Task: estimate the DFT-r2SCAN result for Ta substituting for Nb in Hf2NbSb (space group P4/mmm) (1 in 8).
Answer: energy of substitution 0.24 eV